GaCdCrF6 (space group P312) by r2SCAN+rVV10 => mean electron effective mass 1.52 m_e
Rb4SnGe3Sb2Bi2 (space group Cm) by HISS => mean electron effective mass 0.08 m_e
La3Au3BiSbPH3 (space group R3) by r2SCAN+D3(BJ)-ATM+SOC => mean electron effective mass 0.33 m_e
Bi2BeK2Cs2 (space group R-3m) by r2SCAN+D3(BJ) => mean electron effective mass 0.25 m_e
CoMg2Sr3O6 (space group C2) by r2SCAN meta-GGA => mean electron effective mass 0.58 m_e
W2SO5 (space group P4mm) by DFT-LDA (remark: doubtful) => mean electron effective mass 0.26 m_e
Ga3TeSe2 (space group Cm) by DFT-LDA => mean electron effective mass 0.10 m_e
TaMg2N3 (space group C2/c) by r2SCAN meta-GGA => mean electron effective mass 0.61 m_e
GaKO2 (space group I-42d) by r2SCAN+D3(BJ) => mean electron effective mass 0.39 m_e
BaCaZnAs2 (space group Cmc21) by DFT (PBEsol) => mean electron effective mass 0.28 m_e
PtBaH4 (space group Immm) by r2SCAN meta-GGA => mean electron effective mass 0.34 m_e
SnPbAg2Cl6 (space group R3) by r2SCAN meta-GGA => mean electron effective mass 1.04 m_e
ZnCa2As2 (space group Cmc2_1) by DFT (PBEsol) => mean electron effective mass 0.31 m_e
Mg4HgS5 (space group R3m) by mTASK => mean electron effective mass 0.39 m_e
GaRhNbLi (space group F-43m) by r2SCAN meta-GGA => mean electron effective mass 0.29 m_e
Zn2Cd3SeTe4 (space group I-4m2) by SG4 => mean electron effective mass 0.07 m_e